compound & symmetry & theory & magnetic moment [μB per atom] \\
\hline
La(OH)3·H2O & Cm & r2SCAN+D4 & 0.00 \\
LiTaPt$_2$ & Cm & r2SCAN & 0.00 \\
Ca$_2$FeNbO$_6$ & P2$_1$/c & PBE & 0.00 \\
GdBrCl & P3m1 & r2SCAN+rVV10 & 2.67 \\
Th$_2$MnAl$_4$ & Cmcm & r2SCAN & 0.00 \\
La4Fe3O12 & C2 & r2SCAN+U & 0.53 \\
LuF$_3$ & R$\bar{3}$ & HSE06+D3 & 0.00 \\
AlPO4 & I-4 & r2SCAN0 & 0.00 \\